Calculated properties

With DFT (PBEsol), we obtain for GeN2Zn (R-3m, #166) an E_form of 0.06 eV/atom.

Calculations on BaN2Ti (P4/nmm, #129) with DFT (PBEsol) yield an E_form of -1.45 eV/atom.

Calculations on PbN3Cl (P21/m) with SevenNet-l3i5 (machine-learned potential) (remark: doubtful: it relaxed to a cell whose proportions differ from the given one's by over 8%) yield an E_form of -0.12 eV/atom.

With DFT (PBEsol), we obtain for Y2Cu2Ga (Cmmm) an E_form of -0.41 eV/atom.

Calculations on Pd2CuZn5 (I4/mmm) with MACE-MPA-0 (machine-learned potential) yield an E_form of -0.33 eV/atom.

Calculations on In2La6NO (Fm-3m, #225) with DFT (PBEsol) yield an E_form of -1.24 eV/atom.

Calculations on SeTe5Zn6 (Pmm2, #25) with DFT (PBEsol) yield an E_form of -0.44 eV/atom.

With DFT (PBEsol), we obtain for Cd3Co2Ni (P4/mmm, #123) an E_form of 0.28 eV/atom.